crystal, space group, functional, mean distance from the Sn site to its 4 nearest neighbours [Å]
SnSe2, P21/c, HSE06+D3, 2.542
SnSi2O6, "C2, monoclinic", DFT-PBEsol, 1.938
SnPtS2Te2, P2/m, r2SCAN+D3(BJ), 2.630
Li4Sn2S5O, "Cm, monoclinic", DFT-HSE06, 2.314
Pb2Cd2SnSe5, "C2/m, monoclinic", DFT-HSE06, 2.979
BaSrSnS4, "P21/m, monoclinic", DFT-HSE06, 2.374
Zr4Co4AlSn, "C2/m, monoclinic", DFT-r2SCAN, 2.586